r2SCAN ΔSCF on r2SCAN+rVV10 geometries predicts that a C atom (bonded to 3 H and N; one of 2 alike) of intact adsorbed HNMe2 on bare cubic TaN(100), distorted (coverage 0.65 per nm²) (remark: its lab check passed, but had no case like this; the thin slab distorts; the surface is metastable, as it has a lower form; the slab is probably too thin, so it may be 0.4 eV off) has a core-level C 1s binding energy (from the Fermi level, calibrated to one measured line) of 287.02 eV.

PBEsol ΔSCF on r2SCAN+rVV10 geometries gives a C atom (in C4F4; bonded to 2 F and C, and to Al of the surface) of reacted hexafluorobutadiene (split into 2 × F (on Al) and C4F4 (on Al)) on pristine Al(111) (coverage 0.91 × 10¹⁴ cm⁻²) (remark: its lab check passed, but had no case like this; other products may be lower) a core-level C 1s binding energy (from the Fermi level, calibrated to one measured line) of 287.26 eV.